Computed values

- HgCd3SeTe3 [Cm]: DFT-r2SCAN CBM effective mass 0.06 m_e
- BaCa4Bi2O2 [Pmm2]: DFT-PBEsol (remark: doubtful: the gap is so narrow that the bands may be inverted) CBM effective mass 0.12 m_e
- elemental sulfur [Cmme]: rVV10 (remark: doubtful: it relaxed to a cell whose proportions differ from the given one's by over 8%) CBM effective mass 0.17 m_e
- barium chromate(VI) [I41/a]: DFT-HSE06 CBM effective mass 3.34 m_e
- Li4CuBr5 [R3m], uniaxial [11-20] strain of +2%: DFT-r2SCAN CBM effective mass 0.38 m_e
- CuAlF4 [P-43m], at 2 GPa: DFT (LDA) CBM effective mass 0.51 m_e
- HfSeCl2 [R3m]: DFT-HSE06 CBM effective mass 0.62 m_e
- C3H5NS2 [P-1], at 1.5 GPa: DFT-r2SCAN CBM effective mass 2.53 m_e
- MgCd2Se3 [P3m1]: PBEsol+D3 CBM effective mass 0.10 m_e
- stannic sulfide [Fd-3m], at 3 GPa: DFT-HSE06 CBM effective mass 0.38 m_e
- Sr4Hf3O10 [I4/mmm]: DFT-r2SCAN CBM effective mass 0.51 m_e
- SnSc6Te10 [R-3m]: r2SCAN+D3(BJ) CBM effective mass 0.73 m_e
- ordered In0.5Al0.5N [P-3m1]: DFT-r2SCAN CBM effective mass 0.21 m_e
- YLuAl2O6 [P-3m1]: DFT-r2SCAN CBM effective mass 0.40 m_e
- C7H7NO2S4 [P21/c]: HSE06+D3 CBM effective mass 2.92 m_e
- Cd3Zn3Se5Te [P3m1], (0001) in-plane biaxial strain of +1.6%, no out-of-plane cell relaxation: DFT-r2SCAN CBM effective mass 0.10 m_e
- LaHI2 [P63/mmc]: vdW-DF (remark: doubtful) CBM effective mass 2.90 m_e
- Sr2MgH6 [P-3m1], uniaxial [11-20] strain of -1%: vdW-DF-cx (remark: doubtful) CBM effective mass 0.40 m_e
- KAuS2O8 [P-1]: DFT-PBEsol (remark: doubtful) CBM effective mass 4.21 m_e
- Bi2GeO5 [Cmc21], +1% biaxial strain in the (100) plane: DFT-PBEsol CBM effective mass 0.45 m_e
- NaBaZnSb [F-43m]: DFT-PBEsol CBM effective mass 0.19 m_e
- C16H48Ge4Al2P2 [P-1]: SOGGA (remark: doubtful) CBM effective mass 4.13 m_e
- C8H8BrNO2 [P21], shear strain of +2.25% between the [100] and [010] directions: DFT-r2SCAN CBM effective mass 4.33 m_e
- Sr3Bi2Se6 [R-3m], uniaxial [1-100] strain of +1.2%: r2SCAN+D3(BJ) CBM effective mass 0.30 m_e
- InScZnO4 [R3m]: revTPSS CBM effective mass 0.25 m_e
- Li2ReCl6 [P-31m]: r2SCAN+rVV10 (remark: not the ground state; doubtful) CBM effective mass 3.07 m_e
- C7H9NO2S [P1], at 2 GPa: rVV10 (remark: doubtful: the cell isn't fully relaxed) CBM effective mass 1.86 m_e
- Sr2Li2TiSe5 [C2/m]: DFT-r2SCAN (remark: doubtful) CBM effective mass 0.67 m_e
- orthorhombic potassium metaniobate, at 2.5 GPa: mTASK CBM effective mass 0.53 m_e
- Ag2HgSiS3Se [Cm]: DFT-HSE06 CBM effective mass 0.19 m_e
- Ca4H6BrCl [C2/m], +3% uniaxial deformation along [010], cell otherwise fixed: MS0 (remark: doubtful) CBM effective mass 0.70 m_e
- C4H12Si [Pnma]: r2SCAN+D3(BJ) CBM effective mass 0.58 m_e